Calculations on HfZrZn in I4mm with LDA yield a density of states within about 0.2 eV of the Fermi level of 0.965 states/eV per atom and a mean Fermi velocity of 3.425 10⁵ m/s.